crystal  system  functional  remark  result
RuO4 adsorbate on the clean (110) surface of tungsten  coverage 0.88 per nm², intact  rev-vdW-DF2  partly dissociated, with a bond stretched by over 18%; at best metastable, as a reacted form is lower in r2SCAN+rVV10  shortest bond from adsorbate O to surface W 2.08 Å
amorphous InGaZnO4  In atom (bonded to 5 O; to 6 O without the defect; 2.43 Å from the defect) at an O vacancy holding one H (charge +1; as H on metal; the missing O was bonded to 3 In and 1 Zn; nearest metals Zn at 1.9 Å, In at 2.0 Å, In at 2.4 Å, In at 2.4 Å and Ga at 3.5 Å)  r2SCAN  such values missed their lab check, which had only other elements; a learned potential made the glass  quadrupole coupling C_Q of ¹¹⁵In -197 MHz; field-gradient asymmetry η 0.78